Calculated properties

YOBr (space group No. 129); r2SCAN+D4; crystal density 4.99 g/cc; decomposition energy ΔEd (compound minus competing phases) -98 meV per atom
BeZnGeS₄ (space group No. 82); HSE06; volume 19.5 Å3/atom
Sc2Os (space group I4/mmm); GGA-PBEsol; electron-phonon resistivity at 300 K 16.6 micro-ohm cm
ThCaSbAs (space group No. 160); HSE06; volume 30.0 Å3/atom
Sc₂B (space group No. 166), wavelength: 633, thickness: 10; PBEsol, from the optical spectrum; ωp,intra 3.36 eV
CsSbI4 (space group Cmcm); HSE06; calculated band-gap energy 0.79 eV
LiBI4 (space group I-4); r2SCAN+rVV10; calculated band-gap energy 3.07 eV
Ni₂LiP₂ (space group No. 139); r²SCAN; lowest plasma frequency ωp along any direction 4.42 eV; max. eigenvalue of the ωp tensor 4.55 eV; vF (rms) 4.52 10⁵ m/s; ρλ product 11.3 10⁻¹⁶ Ω m²; ρ × λ (best axis) 11.0 10⁻¹⁶ Ω m²; product of bulk resistivity and mean free path along the least favourable axis 12.0 10⁻¹⁶ Ω m²
PaCsO₃ (space group No. 221); HSE06; calculated smallest direct gap 4.93 eV
Au₂Ba₃ (space group No. 127); PBEsol with the coupling to phonons; Sommerfeld constant γ 6.52 mJ/(mol K²)
Ge₄Ir₆As₄S₉ (space group No. 36); HSE06; calculated smallest direct gap 2.09 eV
Be₂LiNa₃F₈ (space group No. 15); GGA-PBEsol; volume 10.8 Å3/atom
SnZn₃Cu₂Pd₂ (space group No. 166); r2SCAN+rVV10; formation energy -0.28 eV/atom
IrICl₂ (space group No. 63); r2SCAN+rVV10; formation energy -0.47 eV/atom
LuPd2Sb (space group Fm-3m); r²SCAN; pressure coefficient of the highest zone-center phonon frequency 2.33 cm⁻¹ per GPa; Gruneisen parameter of the highest-frequency Gamma-point phonon 2.24; dω/dP of the highest Raman-active mode 2.64 cm⁻¹ per GPa; minimum Grüneisen parameter of zone-center modes above 50 cm⁻¹ 2.24; B (hydrostatic compression) 122 GPa; maximum zone-center phonon frequency without the nonanalytic correction 127 cm⁻¹
LiAuSb (space group F-43m); r2SCAN, from the optical spectrum; ωp,intra 6.34 eV